DFT results

| Formula | Space group | System | Method | Strain normal to the (0001) plane [%] |
|---|---|---|---|---|
| In3PAs2 | P3m1 | +1.5% biaxial strain in the (0001) plane | DFT (PBE) | -0.905 |